Calculated properties

## amorphous InGaZnO$_4$ with 6.9 OH groups/nm², Br atom (bonded to Ga of the surface; accepting an H bond from O) of reacted HBr (split into Br (on Ga) and H (on O)), surface concentration Γ = 0.86 nm⁻²
r2SCAN on r2SCAN+rVV10 geometries results
remark: one small patch, and a learned potential made the glass; the surface is metastable, as it has a lower form; other products may be lower
atoms-in-molecules (AIM) charge on Br in the ground state: -0.59 e
Br Bader charge (core-hole state, incl. hole charge): 0.14 e
number of electrons gained by the adsorbate on core-hole formation from Bader analysis, which overestimates the charge transfer: 0.27